Task: estimate the HSE06+D3 result for monoclinic C18H10Cl2N2 (P21/c) (remark: doubtful).
Answer: conduction-band effective mass 3.25 mₑ

Task: estimate the MS-PBEl result for triclinic Al1 P1 Se2 Te2 (P1).
Answer: average volume per atom 32.4 Å^3/atom